DFT results

Task: estimate the DFT-r2SCAN result for cubic Ge3As4 (P-43m, No. 215).
Answer: volume 23.3 Å³/atom

Task: estimate the PET-OMat-S (machine-learned potential) result for trigonal MnNiSeTe (P3m1, No. 156).
Answer: volume 18.8 Å³/atom

Task: estimate the PBEsol+D3(BJ) result for tetragonal MgHgS2 (P-4m2, No. 115).
Answer: volume 23.7 Å³/atom

Q: What does PET-MAD-S 1.6 (machine-learned potential) give for cubic Li2MgCd (Fm-3m, No. 225)?
A: The volume is 18.2 Å³/atom.